optB88-vdW gives hexagonal Rh2 Th1 (P63/mmc) a N(E) within ~0.2 eV of EF of 0.291 states/eV per atom.